Computed values

amorphous Al2O3 with 7.2×10¹⁴ OH/cm², MoO2Cl2 adsorbed on a full inhibitor layer of (dimethylamino)dimethyl(3,3,3-trifluoropropyl)silane (bound by SiMe2(C2H4CF3)(NMe2) + H* → SiC5H10F3* + C2H7N; 1.8 per nm²), lateral cell area: 1.11 nm²
functional: HSE06-D3(BJ)//r²SCAN+rVV10
remark: not checked against measurements; one patch of a glass that a learned potential made; the slab has a lower form
molecular E_ads, negative for exothermic adsorption: -0.50 eV

clean tungsten (110) surface, SiH2I2 adsorbed on a full inhibitor layer of butanethiol (bound by BuSH → C4H9S* + ½ H2; 6.1 per nm²), less one molecule per cell,, lateral cell area: 1.48 nm²
functional: optB88-vdW//r²SCAN+rVV10
remark: not checked against measurements; the reference layer relaxed to a lower form
molecular E_ads, negative for exothermic adsorption: -0.56 eV

Si-H-terminated α-cristobalite SiO2(101) (4.9 groups/nm²), RuO4 adsorbed, lateral cell area: 1.63 nm²
functional: r²SCAN+rVV10
remark: not checked against measurements; a lower, reacted state exists
molecular E_ads, negative for exothermic adsorption: -0.33 eV

clean TiN (100) facet, dicobalt hexacarbonyl tert-butylacetylene adsorbed on a full inhibitor layer of aniline (bound by aniline → C6H6N* + ½ H2; 4.5 per nm²), lateral cell area: 1.78 nm²
functional: rev-vdW-DF2//r²SCAN+rVV10
remark: not checked against measurements
molecular E_ads, negative for exothermic adsorption: -0.54 eV

β-Si3N4(0001) with 6.0 OH and 6.0 NH per nm², carrying the product of O-H* + Ru(dmpd)2 → O-Ru(dmpd)* + Hdmpd, H2 adsorbed, lateral cell area: 1.50 nm²
functional: HSE06-D3(BJ)//r²SCAN+rVV10
remark: not checked against measurements; the precursor's own reaction is doubtful; the slab has a lower form
molecular E_ads, negative for exothermic adsorption: -0.28 eV

clean ruthenium (0001) surface, bis(cyclopentadienyl)dimethylhafnium adsorbed on a full inhibitor layer of trimethoxy(propyl)silane (bound by Si(nPr)(OMe)3 → SiC6H15O3* + ½ H2; 1.9 per nm²), lateral cell area: 1.57 nm²
functional: rev-vdW-DF2//r²SCAN+rVV10
remark: not checked against measurements
molecular E_ads, negative for exothermic adsorption: -0.57 eV

bare Cu(111), HfCl4 adsorbed on a full inhibitor layer of diethyl disulfide (bound by Et2S2 → 2 C2H5S*; 2.7 per nm²), less one molecule per cell,, 1.48 nm² cell
functional: r²SCAN+rVV10
remark: not checked against measurements; the inhibitors move aside, over an unknown barrier; the reference layer relaxed to a lower form
molecular E_ads, negative for exothermic adsorption: -1.79 eV

hydroxylated monoclinic ZrO2(-111), with 4.5 bridging OH per nm², tris(acetylacetonato)ruthenium adsorbed, 1.33 nm² cell
functional: r²SCAN+rVV10
remark: not checked against measurements; a lower, reacted state exists
molecular E_ads, negative for exothermic adsorption: -1.35 eV